Computed values

Crystal & Space group & System & Method & Electron affinity [eV] \\
\hline
WPSb & Cmc21 & (010) surface, 6.0 Å film & r²SCAN+rVV10 & 4.78 \\
ordered Cd$_{0.5}$Hg$_{0.5}$Te & R3m, rhombohedral & (11$\bar{2}$0) facet, t$_{film}$ = 7.0 Å & hybrid DFT (HSE06) & 3.82 \\
Al$_{6}$C$_{3}$SeS$_{2}$ & - & (10$\bar{1}$0) surface slab, ~10 Å thick ({11-20} of the parent hexagonal lattice), outermost Al replaced by In & HSE06@PBE & 3.31 \\
ordered Mg$_{0.5}$Zn$_{0.5}$O & P3m1, trigonal & (11$\bar{2}$0) facet, t$_{film}$ = 9.8 Å & HSE06@PBE & 3.38 \\
ordered Mo$_{0.5}$W$_{0.5}$Se$_{2}$ & C2/m, monoclinic & nanosheet, 2L & HSE06@PBE & 3.49 \\
HfSn$_{3}$Se$_{8}$ & P$\bar{3}$m1, trigonal & nanosheet, 3L & optB88-vdW & 5.92 \\
HfNbO4 & Pmmn & (010) surface, 7.2 Å film & DFT-PBE & 3.16 \\
CdZnO2 & Pmc21 & (010) surface, 12.1 Å film & DFT-PBE & 5.03 \\